Simulation summary

When Ge2 Ta1 V2 W1 (P4mm, no. 99) is calculated with optB88-vdW, the electronic DOS in a window of about ±0.4 eV centered on the Fermi energy is 0.707 states/eV per atom.

When Ge1 Nb4 V1 (Amm2, no. 38) is calculated with DFT (PBEsol), the electronic DOS in a window of about ±0.4 eV centered on the Fermi energy is 0.958 states/eV per atom and the frequency of the highest optical mode at Γ in the computed cell is 260.0 1/cm.

We ran HISS on Pb3HgSn2Te6 (Amm2) and found that its electronic DOS in a window of about ±0.4 eV centered on the Fermi energy is 0.136 states/eV per atom.

We ran DFT (PBEsol) on manganese mononitride (I4/mmm, no. 139) and found that its electronic DOS in a window of about ±0.4 eV centered on the Fermi energy is 0.541 states/eV per atom and its maximum spin magnetic moment on a single atom is 2.758 μ_B. Experimentally, MnN (θ, tetragonally distorted rocksalt, I4/mmm) has an ordered moment of 3.3 μB (for Mn, 298 K, neutron powder diffraction).